DFT results

RPBE//r²SCAN+rVV10 predicts that the reaction Mg* + 2 F* + H(Me2amd)(g) → Mg vacancy + MgF(Me2amd)(g) + HF(g) (Me2amd = N,N'-dimethylacetamidinate) at a top Mg atom (originally bonded to 5 F) on MgF2(110) surface (lateral cell area of 1.58 nm²) (remark: r2SCAN+rVV10 missed its lab check on which materials etch) has an overall reaction energy, normalized per atom removed of 4.42 eV. ωB97M-V//r²SCAN+rVV10 predicts that the reaction Ni* + 2 HCl(g) + 2 NH3(g) → Ni vacancy holding 2 H + NiCl2(NH3)2(g) at a top Ni atom (originally bonded to 5 O) on NiO (100) surface, no adsorbates (lateral cell area of 1.38 nm²) (remark: not checked against measurements; another spin state is close in energy) has an overall reaction energy, normalized per atom removed of -1.46 eV. RPBE//r²SCAN+rVV10 gives the etch reaction BaF2(s) + H2(g) → BaHF(g) + HF(g) of bulk BaF2 (space group Fm-3m) (remark: only r2SCAN+rVV10 has a lab check's verdict) an overall reaction energy, normalized per atom removed of 5.06 eV. rev-vdW-DF2//r²SCAN+rVV10 gives the reaction Co* + 2 F* + SiCl4(g) → Co vacancy + CoFCl(g) + SiFCl3(g) at a top Co atom (originally bonded to 5 F) on CoF2(110) surface (lateral cell area of 1.25 nm²) (remark: r2SCAN+rVV10 missed its lab check on which materials etch; its electronic state is in doubt) an overall reaction energy, normalized per atom removed of 2.33 eV. HSE06-D3(BJ)//r²SCAN+rVV10 gives the etch reaction CuCl2(s) + PF3(g) → CuCl2(PF3)(g) of bulk solid CuCl2 (space group C2/m) (remark: only r2SCAN+rVV10 has a lab check's verdict) an overall reaction energy, normalized per atom removed of 1.40 eV. rev-vdW-DF2//r²SCAN+rVV10 gives the reaction Y* + 3 F* + Ga(NMe2)3(g) → Y vacancy + YF2(NMe2)(g) + GaF(NMe2)2(g) at a top Y atom (originally bonded to 3 O and 3 F) on surface-fluorinated bixbyite Y2O3(111) (F coverage: 3.1 atoms/nm²) (lateral cell area of 1.94 nm²) (remark: r2SCAN+rVV10 missed its lab check on which materials etch) an overall reaction energy, normalized per atom removed of 8.51 eV. rev-vdW-DF2//r²SCAN+rVV10 gives the etch reaction AgCl(s) + HBr(g) → AgBr(g) + HCl(g) of bulk solid AgCl (space group Fm-3m) (remark: only r2SCAN+rVV10 has a lab check's verdict) an overall reaction energy, normalized per atom removed of 1.75 eV. rev-vdW-DF2//r²SCAN+rVV10 gives the reaction Zr* + 4 F* + 3 iPrOH(g) → Zr vacancy + ZrF(OiPr)3(g) + 3 HF(g) at a top Zr atom (originally bonded to 6 F; already out on the surface, 6.4 Å from its lattice site) on m-ZrO2(-111) fluorinated to 18.0 F per nm² (surface: rebuilt, cell area: 1.33 nm²) (remark: r2SCAN+rVV10 missed its lab check on which materials etch; the surface has many rebuilt forms, and lower ones may exist; the surface is metastable, as it has a lower form) an overall reaction energy, normalized per atom removed of 3.18 eV. HSE06-D3(BJ)//r²SCAN+rVV10 predicts that the reaction Sn* + 4 F* + 3 SiBr4(g) → Sn vacancy + SnFBr3(g) + 3 SiFBr3(g) at a top Sn atom (originally bonded to 5 O and 1 F) on fluorinated rutile SnO2(110), with 9.3 F per nm² (1.29 nm² cell) (remark: r2SCAN+rVV10 missed its lab check on which materials etch; sensitive to the slab's thickness) has an overall reaction energy, normalized per atom removed of 2.53 eV. RPBE//r²SCAN+rVV10 gives the reaction La* + 3 HCl(g) + NH3(g) → La vacancy holding 3 H + LaCl3(NH3)(g) at a top La atom (originally bonded to 6 O) on bare hexagonal La2O3(0001) (1.20 nm² cell) (remark: not checked against measurements; the last uptake includes an O atom's return to its site) an overall reaction energy, normalized per atom removed of -2.67 eV. ωB97M-V//r²SCAN+rVV10 predicts that the reaction Sc* + 3 F* + 2 Zn(C2H5)2(g) → Sc vacancy + ScF(C2H5)2(g) + 2 ZnF(C2H5)(g) at a top Sc atom (originally bonded to 5 F) on ScF3(100) (5-fold-coordinated site) (lateral cell area of 1.62 nm²) (remark: r2SCAN+rVV10 missed its lab check on which materials etch; includes a rearrangement of the surface; the vacancy's form may be peculiar to r2SCAN+rVV10) has an overall reaction energy, normalized per atom removed of 8.17 eV. HSE06-D3(BJ)//r²SCAN+rVV10 gives the reaction Ga* + 3 F* + CH3SH(g) → Ga vacancy + GaF2(SCH3)(g) + HF(g) at a top Ga atom (originally bonded to 5 F) on GaF3(01-12) (5-fold-coordinated site) (lateral cell area of 2.01 nm²) (remark: r2SCAN+rVV10 missed its lab check on which materials etch) an overall reaction energy, normalized per atom removed of 3.88 eV. HSE06-D3(BJ)//r²SCAN+rVV10 gives the etch reaction ZnF2(s) + Htfac(g) → ZnF(tfac)(g) + HF(g) (tfac = trifluoroacetylacetonate) of bulk solid ZnF2 (space group P42/mnm) (remark: only r2SCAN+rVV10 has a lab check's verdict) an overall reaction energy, normalized per atom removed of 2.07 eV. ωB97M-V//r²SCAN+rVV10 predicts that the reaction Pb* + 2 F* + 2 SiH4(g) → Pb vacancy + PbH2(g) + 2 SiH3F(g) at a top Pb atom (originally bonded to 7 F) on (111) face of β-PbF2 (lateral cell area of 1.35 nm²) (remark: r2SCAN+rVV10 missed its lab check on which materials etch; may include a rearrangement of the surface; the vacancy's form may be peculiar to r2SCAN+rVV10) has an overall reaction energy, normalized per atom removed of 2.59 eV. HSE06-D3(BJ)//r²SCAN+rVV10 predicts that the reaction Zn* + 2 Cl* + HI(g) → Zn vacancy + ZnClI(g) + HCl(g) at a top Zn atom (originally bonded to 4 Cl) on exposed (100) plane of delta-phase ZnCl2 (lateral cell area of 1.82 nm²) (remark: r2SCAN+rVV10 missed its lab check on which materials etch) has an overall reaction energy, normalized per atom removed of 2.32 eV. ωB97M-V//r²SCAN+rVV10 gives the reaction Al* + 3 F* + 2 CH3CN(g) → Al vacancy + AlF3(CH3CN)2(g) at a top Al atom (originally bonded to 6 F) on α-AlF3(01-12), six-coordinated site (lateral cell area of 1.92 nm²) (remark: not checked against measurements) an overall reaction energy, normalized per atom removed of 3.70 eV. HSE06-D3(BJ)//r²SCAN+rVV10 predicts that the etch reaction CoO(s) + 2 HCl(g) + pyridine(g) → CoCl2(py)(g) + H2O(g) (py = pyridine) of bulk solid CoO (space group Fm-3m) (remark: only r2SCAN+rVV10 has a lab check's verdict) has an overall reaction energy, normalized per atom removed of -0.80 eV. rev-vdW-DF2//r²SCAN+rVV10 predicts that the etch reaction CuO(s) + 2 HCl(g) + 2 NH3(g) → CuCl2(NH3)2(g) + H2O(g) of bulk CuO (space group P21/c) (remark: only r2SCAN+rVV10 has a lab check's verdict; r2SCAN+rVV10 distorts this crystal's cell) has an overall reaction energy, normalized per atom removed of -1.69 eV. RPBE//r²SCAN+rVV10 predicts that the reaction Hf* + 4 F* + 2 Al(CH3)3(g) → Hf vacancy + HfF2(CH3)2(g) + 2 AlF(CH3)2(g) at a top Hf atom (originally bonded to 6 F) on HfF4(-111) (1.78 nm² cell) (remark: r2SCAN+rVV10 missed its lab check on which materials etch) has an overall reaction energy, normalized per atom removed of 1.59 eV. r²SCAN+rVV10 predicts that the reaction Hf* + 4 F* + 3 HCOOH(g) → Hf vacancy + HfF(HCOO)3(g) + 3 HF(g) at a top Hf atom (originally bonded to 6 F) on HfOF2 in amorphous form (lateral cell area of 1.39 nm²) (remark: this method missed its lab check on which materials etch; one site of one small amorphous model) has an overall reaction energy, normalized per atom removed of 3.33 eV. r²SCAN+rVV10 predicts that the reaction Cu* + HCl(g) + 2 PMe3(g) → Cu vacancy holding 1 H + CuCl(PMe3)2(g) at a top Cu atom (originally bonded to 1 O) on bare Cu2O(111) (1.24 nm² cell) (remark: not checked against measurements; its electronic state is in doubt) has an overall reaction energy, normalized per atom removed of -1.93 eV. HSE06-D3(BJ)//r²SCAN+rVV10 predicts that the reaction Fe* + 3 F* + Hhfac(g) → Fe vacancy + FeF2(hfac)(g) + HF(g) at a top Fe atom (originally bonded to 5 F) on FeF3(01-12) (5-fold-coordinated site) (lateral cell area of 1.33 nm²) (remark: r2SCAN+rVV10 missed its lab check on which materials etch) has an overall reaction energy, normalized per atom removed of 3.55 eV. ωB97M-V//r²SCAN+rVV10 predicts that the reaction Sn* + 4 F* + CH3COOH(g) → Sn vacancy + SnF3(CH3COO)(g) + HF(g) at a top Sn atom (originally bonded to 6 F) on SnF4(001) surface (lateral cell area of 1.65 nm²) (remark: r2SCAN+rVV10 missed its lab check on which materials etch) has an overall reaction energy, normalized per atom removed of 3.99 eV. RPBE//r²SCAN+rVV10 predicts that the reaction Mn* + 2 Cl* + 2 NH3(g) → Mn vacancy + Mn(NH2)2(g) + 2 HCl(g) at a top Mn atom (originally bonded to 5 Cl) on MnCl2(10-14) surface (lateral cell area of 1.58 nm²) (remark: r2SCAN+rVV10 missed its lab check on which materials etch) has an overall reaction energy, normalized per atom removed of 3.66 eV. r²SCAN+rVV10 gives the etch reaction LaCl3(s) + 2 HI(g) → LaClI2(g) + 2 HCl(g) of bulk solid LaCl3 (space group P63/m) an overall reaction energy, normalized per atom removed of 3.53 eV. ωB97M-V//r²SCAN+rVV10 predicts that the reaction Ga* + 3 HCl(g) + 2 CH3CN(g) → Ga vacancy holding 3 H + GaCl3(CH3CN)2(g) at a top Ga atom (originally bonded to 3 O) on clean β-Ga2O3(010) (lateral cell area of 1.37 nm²) (remark: not checked against measurements; the surface is metastable, as it has a lower form) has an overall reaction energy, normalized per atom removed of -5.03 eV. ωB97M-V//r²SCAN+rVV10 predicts that the reaction Zr* + 4 F* + 2 Hdmae(g) → ZrF2(dmae)2(g) + 2 HF(g) (dmae = 2-dimethylaminoethoxide) at the added Zr atom (originally bonded to 6 F) on β-ZrF4(100) with one added ZrF4 unit (1.54 nm² cell) (remark: r2SCAN+rVV10 missed its lab check on which materials etch) has an overall reaction energy, normalized per atom removed of 1.69 eV. r²SCAN+rVV10 gives the reaction Ti* + 4 F* + 3 H2(g) → Ti vacancy + TiH3F(g) + 3 HF(g) at a top Ti atom (originally bonded to 4 O and 2 F) on anatase TiO2(101) fluorinated to 10.3 F per nm² (lateral cell area of 1.16 nm²) (remark: this method missed its lab check on which materials etch) an overall reaction energy, normalized per atom removed of 10.37 eV. rev-vdW-DF2//r²SCAN+rVV10 predicts that the reaction La* + 3 F* + 3 Hdmae(g) → La vacancy + La(dmae)3(g) + 3 HF(g) (dmae = 2-dimethylaminoethoxide) at a top La atom (originally bonded to 9 F) on LaF3(0001) surface (lateral cell area of 1.33 nm²) (remark: r2SCAN+rVV10 missed its lab check on which materials etch) has an overall reaction energy, normalized per atom removed of 5.94 eV. rev-vdW-DF2//r²SCAN+rVV10 gives the reaction Hf* + 4 F* + C2H6(g) → Hf vacancy + HfF3(C2H5)(g) + HF(g) at a top Hf atom (originally bonded to 6 F) on HfF4(-111) surface (lateral cell area of 1.78 nm²) (remark: r2SCAN+rVV10 missed its lab check on which materials etch) an overall reaction energy, normalized per atom removed of 4.62 eV. rev-vdW-DF2//r²SCAN+rVV10 gives the reaction Cd* + 2 F* + 2 SiCl4(g) → Cd vacancy + CdCl2(g) + 2 SiFCl3(g) at a top Cd atom (originally bonded to 7 F) on CdF2(111) surface (lateral cell area of 1.50 nm²) (remark: r2SCAN+rVV10 missed its lab check on which materials etch) an overall reaction energy, normalized per atom removed of 1.27 eV. rev-vdW-DF2//r²SCAN+rVV10 gives the reaction Li* + F* + 2 THF(g) → Li vacancy + LiF(THF)2(g) at a top Li atom (originally bonded to 5 F) on LiF(100) (1.18 nm² cell) (remark: not checked against measurements) an overall reaction energy, normalized per atom removed of 2.26 eV.